Calculated properties

Calculations on the gas-phase dissociative ionization e⁻ + (SiMeCl2)2 → CH3SiClSiCl2CH3⁺ (rearranged) + Cl + 2 e⁻ (parent molecule: 1,1,2,2-tetrachloro-1,2-dimethyldisilane) with ωB97M-V//ωB97X-D3(BJ) (remark: not checked against measurements) yield a minimum energy thermochemically required for the reaction at 0 K of 11.46 eV.

Calculations on Al$_{\mathrm{Zn}}$–V$_{\mathrm{In}}$ in IGZO (#10) (Ga and Zn ordered in rows, charge -1, spin 1/2, on the In site with 6 O at a mean 2.19 Å, about Cs symmetry, nucleus: In with 6 O at 2.15 to 2.22 Å, 3.83 Å from the atom with the most spin) with HSE06 (remark: the isotropic part lacks core polarization) yield a ¹¹⁵In hyperfine A-tensor eigenvalue with the smallest absolute value of -1.45 MHz, a principal ¹¹⁵In hyperfine coupling constant of intermediate magnitude of -2.57 MHz and a largest-magnitude principal component of the indium-115 hyperfine interaction of -2.65 MHz.

Calculations on a surface O atom (bonded to H and Si, and to Al of the adsorbate; donating an H bond to O; 0.1 Å below the adsorbate-free surface's top heavy atom) beside the adsorbed product of the step O-H* + AlMe2Cl → O-AlMeCl* + CH4 on SiO$_{2}$(101) (α-cristobalite, single SiOH: 4.9 nm⁻²) (coverage 0.61 per nm²) with PBEsol ΔSCF on r²SCAN+rVV10 geometries (remark: its lab check passed, but had no case like this; the product may have lower forms) yield a binding energy E$_{b}$ of the oxygen 1s level with respect to the vacuum level of the surface without adsorbates (calibrated to one measured line) of 539.89 eV and an O 1s binding energy shift relative to the substrate peak of 1.94 eV.

With transition-state theory on r²SCAN+rVV10, we obtain for phenylphosphonic acid adsorbed on amorphous Al$_{2}$O$_{3}$ with 7.2×10¹⁴ OH/cm² (1.11 nm² cell) (remark: not checked against measurements; includes a surface proton's move; one patch of a glass that a learned potential made; the slab has a lower form) a molecular desorption activation energy from the local Arrhenius slope at 250 °C of 2.53 eV, a log10 of the desorption prefactor of the molecularly adsorbed species in s⁻¹ at 250 °C of 20.5, a common logarithm of k$_{des}$ in s⁻¹ for the molecularly adsorbed species leaving intact at 150 °C of -9.6, a common logarithm of k$_{des}$ in s⁻¹ for the molecularly adsorbed species leaving intact at 250 °C of -3.8, a common logarithm of k$_{des}$ in s⁻¹ for the molecularly adsorbed species leaving intact at 350 °C of 0.1 and a common logarithm of k$_{des}$ in s⁻¹ for the molecularly adsorbed species leaving intact at 450 °C of 2.9.

Calculations on the formation of the [SbCl$_{2}$(OH)$_{2}$]⁻ anion by H⁺ release from aqueous [SbCl$_{2}$(OH)(H$_{2}$O)] with r²SCAN-D4/SMD//B3LYP-D4 with 12 explicit outer waters (remark: the same calculation in ωB97M-V/SMD missed its lab check; the method's mean absolute error on like measurements is 2.6 log units) yield a pK_a at 25 °C of -0.4.

With r²SCAN on r²SCAN+rVV10 geometries, we obtain for a 180° ferroelectric domain wall lying in the (10$\bar{1}$0) plane of wurtzite Al$_{0.667}$Mg$_{0.167}$Hf$_{0.167}$N (the zigzag inversion boundary IDB*, one random arrangement of 216 sites) (remark: not checked against measurements) a domain wall energy density of 172 mJ/m² and an average activation energy per unit wall area for moving a flat domain wall by one step of 314 mJ/m².

Calculations on NH over Ru(0001) partly covered by a (2×2) O adlayer of one-quarter monolayer in hcp threefold hollows (coverage 0.99 per nm², intact) with rev-vdW-DF2 (remark: not checked against measurements) yield an E$_{ads}$ (negative for stable adsorption) of -4.90 eV.

Calculations on the reaction O-H* + Hf(MeCp)2Me(OMe) → O-Hf(MeCp)2(OMe)* + CH4 (first ligand exchange) on hydroxylated monoclinic-phase HfO$_{2}$ ($\bar{1}$11), OH site density 2.3 per nm² terminal plus 2.3 per nm² bridging (1.31 nm² cell) with ωB97M-V//r²SCAN+rVV10 (remark: r2SCAN+rVV10 missed its lab check on barriers; a higher saddle may lie on the way; other bonds change too) yield a forward reaction barrier from the adsorbed state of 0.71 eV, an apparent barrier referenced to separated reactants of -0.97 eV, an activation energy of the reverse reaction starting from the adsorbed products of 2.28 eV and an overall activation energy, largest rise from any state to a later one, with desorption included of 0.71 eV.

With scalar-relativistic ωB97M-V, we obtain for an isolated pair of neutral Nb and Bi atoms (lowest electronic state found, spin-unrestricted) (remark: unlike r2SCAN's) a 2M_S at R = 1.3 Å of 0.00 and a 2M_S at R = 1.5 Å of 2.

With transition-state theory with Eckart tunneling on r²SCAN-D4//ωB97X-D3(BJ), we obtain for the gas-phase reaction Si(CH3)3(NHSi(CH3)3) + SiF(OH)(OSiH3)2 → Si(CH3)3(OSiF(OSiH3)2) + Si(CH3)3(NH2) (second reactant: a molecular model of a silanol beside a fluoride; surface modeled: silica) (remark: not checked against measurements) a log10 k at 100 °C (high-pressure limit, k in cm³ molecule⁻¹ s⁻¹) of -25.7, a log10 k at 200 °C (high-pressure limit, k in cm³ molecule⁻¹ s⁻¹) of -24.2, a log10 k at 300 °C (high-pressure limit, k in cm³ molecule⁻¹ s⁻¹) of -23.2 and a log10 k at 400 °C (high-pressure limit, k in cm³ molecule⁻¹ s⁻¹) of -22.5.

With r2SCAN, we obtain for Ir2 Lu1 (#227) (r2SCAN structure) a ballistic conductance per unit area across the (001) plane of 0.354 ×10¹⁵ S/m², a ballistic conductance per unit area across the (110) plane of 0.339 ×10¹⁵ S/m² and a ballistic conductance per unit area across the (111) plane of 0.340 ×10¹⁵ S/m².

With r²SCAN+rVV10, we obtain for O-deficient monoclinic Hf$_{0.25}$Zr$_{0.75}$O$_{2}$ (P21/c) with 4.69% of O sites vacant and uncompensated (stress-free, one quasi-random Zr24Hf8O61 cell) (remark: not checked against measurements) a bulk modulus (Voigt–Reuss–Hill average) of 157 GPa and a VRH shear modulus of 91 GPa.

Calculations on H$_{2}$S/Si(111):OH, with each top-layer Si bonded to a single OH (coverage 0.87 per nm², intact) with RPA+rSE@PBEsol//r²SCAN+rVV10 (remark: not checked against measurements; an idealized termination) yield an E$_{ads}$ (negative for stable adsorption) of -0.42 eV.

With r²SCAN+rVV10, we obtain for the reaction aniline → NHPh* + H* (by N-H scission, with the H going to the surface's O) on Mo(110) with a (2×1) array of threefold-coordinated O adatoms at a coverage of 0.5 ML (1.12 nm² cell) (remark: not checked against measurements) an E(adsorbed products) − E(separated reactants), with the surface annealed of -0.98 eV.

With r2SCAN, we obtain for Al$_{\mathrm{Ga}}$–H$_{\mathrm{i}}$ in gallium nitride (charge +1, Cs symmetry, local vibrational mode: the 4th highest of 6, mostly of atoms other than the defect's H and Al, in a phonon gap) (remark: its lab check passed, but had no case like this) a ν$_{harm}$ of 506 cm⁻¹.

Calculations on interstitial Ir in beta-Si3N4 (P63/m) (net spin 1 μB at charge +2 and 2 μB at charge +1) with HISS (remark: the carrier changes its orbital on the way; such barriers missed their lab check, and real ones can be far lower) yield a non-radiative hole-capture barrier by Marcus theory, starting from charge state +1 of 0.12 eV.

With harmonic transition-state theory on RPBE//rev-vdW-DF2, we obtain for the reaction Rh(C2H4)2(Cp)* → Rh(C2H4)(Cp)* + C2H4* on Rh(111) precovered with 1.9 (Cp) per nm² (1.57 nm² cell) (remark: only an estimate, as no saddle converged; may be too fast, as any rise to the separated fragments isn't counted; the reactant is unbound in this method, so this means little) a 200 °C forward rate constant, log10(k/s⁻¹) of 5.3, a 300 °C forward rate constant, log10(k/s⁻¹) of 7.0 and a 400 °C forward rate constant, log10(k/s⁻¹) of 8.2.

With B2GP-PLYP-D3(BJ)//ωB97X-D3(BJ), we obtain for the gas-phase ion-pair formation e⁻ + Si(OMe)2(OtBu) → Si(OMe)(OtBu)⁺ + OCH3⁻ + e⁻ (remark: not checked against measurements) a minimum energy thermochemically required for the reaction at 0 K of 9.47 eV.

Calculations on oxygen vacancy (V_O) in amorphous indium gallium oxide with In:Ga = 2:1 (180-atom sample no. 8) with HISS + transition-state theory with r²SCAN prefactors (remark: a learned potential made the glass; not checked against measurements; the highest saddle's energy is only estimated) yield a log₁₀(D / cm² s⁻¹) in charge state +2 at 100 °C of -21.7, a log₁₀(D / cm² s⁻¹) in charge state +2 at 200 °C of -17.3, a log₁₀(D / cm² s⁻¹) in charge state +2 at 300 °C of -14.4 and a log₁₀(D / cm² s⁻¹) in charge state +2 at 400 °C of -12.4.

With r2SCAN, we obtain for an O atom (bonded to 4 In; 3.91 Å from the defect) at interstitial H (charge +1; as a hydroxyl; nearest metals In at 2.6 Å, In at 2.6 Å, In at 2.9 Å, In at 3.0 Å and In at 3.2 Å) in amorphous In2O3 (remark: such values missed their lab check; a learned potential made the glass; the sign means little, as η is near 1) a C_Q(¹⁷O) of -1.52 MHz and an electric field gradient asymmetry parameter of 0.91.

With r2SCAN, we obtain for a Zn atom (bonded to 4 O; 3.12 Å from the defect) at an O vacancy holding two H (charge 0; as two H on metals; the missing O was bonded to 2 In and 2 Zn; nearest metals In at 2.1 Å, Zn at 2.2 Å, Zn at 2.3 Å, In at 2.3 Å and Zn at 3.3 Å) in amorphous In-Zn-O with In:Zn = 2:1 (remark: such values missed their lab check; a learned potential made the glass) a ⁶⁷Zn NMR quadrupolar coupling parameter C_Q of -21.8 MHz and an electric field gradient asymmetry parameter of 0.81.

With PBE0-D3(BJ)//ωB97X-D3(BJ), we obtain for the gas-phase dissociative ionization e⁻ + Zr(NCO)(OMe)3 → Zr(NCO)(OMe)2⁺ + OCH3 + 2 e⁻ (remark: not checked against measurements) a minimum energy thermochemically required for the reaction at 0 K of 11.07 eV.

Calculations on wurtzite AlN with B on 4.17% of the cation sites ((0001) film at +1% biaxial strain, one quasi-random Al46B2N48 cell, single domain) with r²SCAN+rVV10 (remark: this method missed its lab check) yield a piezoelectric strain coefficient d$_{33}$,f of a clamped thin film, normal to the film plane of 4.61 pm/V.

With transition-state theory on optB88-vdW//r²SCAN+rVV10, we obtain for the reaction Ru(CO)3(tmm·H)* + H2 → RuH(CO)3(tmm·H)* + H* (with that H on an atom that held the fragment, and then RuC7H8O3 leaves to the gas) on amorphous TiO2 with 4.1 OH per nm², carrying the product of O-H* + Ru(tmm)(CO)3 → O-Ru(CO)3(tmm·H)* (1.46 nm² cell, gas at 10 Pa) (remark: not checked against measurements; one patch of a glass that a learned potential made) an Arrhenius activation energy for product desorption into the gas phase at 250 °C of 0.94 eV and a common logarithm of k$_{des}$ in s⁻¹ for the volatile product at 250 °C of 9.5.